Simulation summary

| crystal | case | method | remark | thermodynamic threshold energy at 0 K [eV] |
|---|---|---|---|---|
| the gas-phase dissociative ionization e⁻ + VO2 → VO + O⁺ + 2 e⁻ | - | CCSD(T)//ωB97X-D3(BJ) | not checked against measurements; a large triples correction | 19.23 |
| reaction CuCl(OH)(g) + e⁻ → Cu(OH)⁺(g) + Cl⁻(g) + e⁻ | - | B2GP-PLYP-D3(BJ)//ωB97X-D3(BJ) | not checked against measurements | 8.28 |
| gas-phase electron-impact dissociative ionization e + Si(CF₃)F₂ → Si(CF₃)F⁺ + F + 2e | - | CCSD(T)//ωB97X-D3(BJ) | not checked against measurements | 14.85 |
| the gas-phase ion-pair formation e⁻ + CH3CO → CH2=C=O⁺ + H⁻ + e⁻ | parent molecule: acetyl radical | PBE0-D3(BJ)//ωB97X-D3(BJ) | not checked against measurements | 10.73 |
| ionizing collision of an electron with a free WFCl molecule producing WF + Cl⁺ + 2e | - | CCSD(T)//ωB97X-D3(BJ) | not checked against measurements; includes a large, rough spin-orbit shift; a ground state's spin is unsure | 17.72 |
| the gas-phase dissociative electron attachment e⁻ + CoOCl → CoCl + O⁻ | - | B2GP-PLYP-D3(BJ)//ωB97X-D3(BJ) | not checked against measurements; spin-contaminated; an electronic state is unsure | 3.45 |
| the gas-phase ion-pair formation e⁻ + SnH3(NHMe) → SnH3⁻ + NHMe⁺ (rearranged) + e⁻ | - | r2SCAN-D4//ωB97X-D3(BJ) | not checked against measurements | 6.89 |
| gas-phase dissociative ionization e⁻ + Cu(acac)(OH2) → Cu(OH2) + acac⁺ (rearranged) + 2 e⁻ | acac: acetylacetonato | PBE0-D3(BJ)//ωB97X-D3(BJ) | not checked against measurements | 12.10 |
| dissociative attachment process e + SiFCl₃ → Cl⁻ + SiFCl₂ in the gas phase | - | CCSD(T)//ωB97X-D3(BJ) | not checked against measurements | 1.30 |
| ionizing collision of an electron with a free InClI₂ molecule producing InI₂ + Cl⁺ + 2e | - | B2GP-PLYP-D3(BJ)//ωB97X-D3(BJ) | not checked against measurements | 16.41 |
| gas-phase dissociative ionization e⁻ + Se(tBu)Cl → Se(tBu) + Cl⁺ + 2 e⁻ | - | r2SCAN-D4//ωB97X-D3(BJ) | not checked against measurements | 15.80 |
| OCH₂CF₃⁻ + ZnCl fragmentation channel in DEA to gaseous ZnCl(OCH₂CF₃) | - | ωB97M-V//ωB97X-D3(BJ) | not checked against measurements | 1.26 |